DFT results

The reaction La-O + NH3 → La-NH2 + H-O of one molecule with one La-O bond in non-crystalline LaAlO3 (at one 2.45 Å bond picked as typical, with the attacked La bonded to 6 O, and the leaving O to 1 Al and 3 La at angles of 99°, 112° and 121° to the bond, in the product) was studied in r2SCAN+rVV10 (remark: a learned potential made the glass; other bonds change too; the attacked bond doesn't fully break), where its La–O distance (attacked atom to leaving atom) equals 2.56 Å, its separation between the La under attack and the incoming molecule's N equals 2.52 Å, its d(N_molecule–H_transferred) equals 3.64 Å and its r(leaving O···transferred H) equals 1.00 Å.